Calculated properties

formula  symmetry  theory  result
Y4Ga2O9 (yttrium gallium oxide)  Pbcn, no. 60  r2SCAN meta-GGA  formation energy -3.24 eV/atom
ordered Ba0.5Sr0.5Sn2  P2/m, no. 10  r2SCAN meta-GGA  quadrupole coupling size (Sr) 16.8 MHz; highest NQR line (Sr) 2.76 MHz
BaSr2F7 (barium strontium fluoride)  C2/m, no. 12  r2SCAN meta-GGA  elastic constant (C44) 7.4 GPa; elastic constant (C55) 31.2 GPa; elastic constant (C66) 26.7 GPa; elastic constant (C15) -5.2 GPa; elastic constant (C25) -2.6 GPa; elastic constant (C35) 2.4 GPa
Mn2FeAlC (manganese iron aluminum carbide)  P4/mmm, no. 123  r2SCAN meta-GGA  nearest neighbours (Fe–C) 1.89 Å; nearest neighbours (Mn–C) 1.99 Å; nearest neighbours (Mn–Al) 2.74 Å
C14H11ClN2O4S  P21  r²SCAN+rVV10  distance to the next valence band 0.00 eV
RbZnP (rubidium zinc phosphide)  P-6m2, no. 187  r²SCAN+rVV10  shear modulus 29.0 GPa; Young's modulus 70.7 GPa; Poisson ratio 0.22; density 3.93 g/cm³; hydrostatic bulk modulus 39.3 GPa; universal anisotropy index 1.1
Zr4AsTe5  C2/m  r²SCAN+rVV10  volume 27.2 Å³/atom
CuMg2Co3O8 (copper magnesium cobalt oxide)  R3m, no. 160  r²SCAN+U  formation energy -1.62 eV/atom
ScZr4N5 (scandium zirconium nitride)  I4/m, no. 87  r2SCAN meta-GGA  daylight through a 10 nm film 75 %; width of hyperbolic range 0.00 eV; mean interband ε2 from 800 to 2500 nm 20
Ge2Li6O7  P2_1/c, no. 14  r2SCAN meta-GGA  formation energy -2.14 eV/atom
Gd-Cu-Ga compound Gd2CuGa3  P3m1, no. 156  r2SCAN meta-GGA  mean Bader basin volume (Gd) 18.3 Å³; mean Bader basin volume (Cu) 18.5 Å³; mean Bader basin volume (Ga) 22.0 Å³
Ba-Ir-Au compound Ba5IrAu2  C2/c, no. 15  r2SCAN meta-GGA  states at the Fermi level per eV per atom of its element (Ba 5d) 0.55; states at the Fermi level per eV per atom of its element (Ir 5d) 0.11; states at the Fermi level per eV per atom of its element (Au 5d) 0.024
NaO4  P4/mbm, no. 127  r2SCAN meta-GGA  mean Bader charge (Na) 0.90 e; mean Bader charge (O) -0.22 e
Ca-Au-Zn-In compound Ca2Au3Zn4In  P-4m2, no. 115  r2SCAN meta-GGA  unscreened plasma energy of free electrons 5.74 eV; least unscreened plasma energy over polarisations 3.93 eV; lowest plasmon 10.51 eV; plasmonic quality −ε1/ε2 at 633 nm 1.3; sunlight absorbed by an opaque piece 24 %; daylight through a 10 nm film 32 %
Ga2UBr6 (gallium uranium bromide)  P2_1/c, no. 14  r²SCAN+U  site moments (U) 1.95 μB
Y-Pt-Zn compound Y2PtZn  P2_1/m, no. 11  r2SCAN meta-GGA  permittivity at 633 nm (ε1) -7.2; permittivity at 633 nm (ε2) 12
C8H5ClO3  P2_1/c, no. 14  r²SCAN+rVV10  distance to the next valence band 0.00 eV
Ta2Co2InSb (tantalum cobalt indium antimonide)  I-42d, no. 122  r2SCAN meta-GGA  formation energy -0.20 eV/atom
Cu2CdMnS4 (copper cadmium manganese sulfide)  I-42m, no. 121  HSE06 hybrid DFT  calculated gap of one spin 3.40 eV
Y2Ru2Zn3  C2/m  r2SCAN meta-GGA  formation energy -0.31 eV/atom
SrPd5Si2 (strontium palladium silicide)  Immm, no. 71  r2SCAN meta-GGA  calculated band gap 0.00 eV
MnHf3Se6 (manganese hafnium selenide)  R-3, no. 148  r2SCAN meta-GGA  volume 22.9 Å³/atom
RbUTiTe5 (rubidium uranium titanium telluride)  Pmma, no. 51  r²SCAN+rVV10  volume 32.7 Å³/atom
Ag3Au3In  P63/m  r2SCAN meta-GGA  nearest neighbours (Ag–Au) 2.89 Å; nearest neighbours (Au–In) 2.90 Å